compound; space group; method; result
AgNiF3; R-3; r²SCAN+U; "main component V_zz of the EFG tensor at Ag -2.93 ×10²¹ V/m²; silver electric field gradient (EFG) asymmetry parameter 0.00; main component V_zz of the EFG tensor at Ni 0.48 ×10²¹ V/m²; nickel electric field gradient (EFG) asymmetry parameter 0.00; magnitude of C_Q(Ni) 1.89 MHz; highest ν_NQR(Ni) 0.943 MHz"
MnVF5·2H2O; Imma; r²SCAN+U; "main component V_zz of the EFG tensor at H 3.79 ×10²¹ V/m²; hydrogen electric field gradient (EFG) asymmetry parameter 0.14; magnitude of C_Q(H) 0.262 MHz; highest ν_NQR(H) 0.205 MHz"